Computed values

Q: What does HSE06 give for the (010) orthorhombic WRhPt surface (space group Imm2, #44) (d$_{slab}$ = 9.7 Å)?
A: The calculated band gap is 0.00 eV.

Task: estimate the HSE06 result for the (11$\bar{2}$0) hexagonal CaCuSb surface (space group P6$_{3}$/mmc, #194) (d$_{slab}$ = 8.8 Å).
Answer: calculated band gap 1.38 eV

Task: estimate the HSE12 result for hexagonal CsBr (space group P6$_{3}$/mmc, #194).
Answer: calculated band gap 5.44 eV
Experimentally, CsBr (Pm-3m) has a band gap of 7.3 eV.

Task: estimate the SOGGA result for monoclinic MgCdZn$_{2}$TeSe$_{3}$ (space group Pm, #6).
Answer: calculated band gap 0.27 eV

Q: What does r2SCAN give for the (10$\bar{1}$0) rhombohedral In$_{5}$Sn surface (space group R32, #155) (d$_{slab}$ = 4.9 Å)?
A: The calculated band gap is 0.00 eV.

Q: What does PBEsol give for rhombohedral BaIrNiCu (space group R3m, #160)?
A: The calculated band gap is 0.00 eV.

Q: What does PBEsol+SOC give for Mg4Ce2PtNi (space group Pm)?
A: The calculated band gap is 0.00 eV.

Task: estimate the HISS result for the (110) tetragonal Pd$_{3}$NiCu$_{2}$ surface (space group P4/mmm, #123) (d$_{slab}$ = 6.2 Å).
Answer: calculated band gap 0.00 eV

Task: estimate the GAM result for tetragonal RhCu$_{2}$In (space group I$\bar{4}$m2, #119).
Answer: calculated band gap 0.00 eV

Q: What does HSE06 give for the (100) tetragonal RhAl$_{8}$ surface (space group I4/mmm, #139) (d$_{slab}$ = 16.8 Å)?
A: The calculated band gap is 0.00 eV.

Q: What does PBEsol+D3(BJ) give for the (010) orthorhombic Ga$_{3}$NP$_{2}$ surface (space group Imm2, #44) (d$_{slab}$ = 10.9 Å)?
A: The calculated band gap is 0.32 eV.

Task: estimate the HISS result for monoclinic Sc$_{5}$S$_{2}$ (space group C2/c, #15).
Answer: calculated band gap 0.00 eV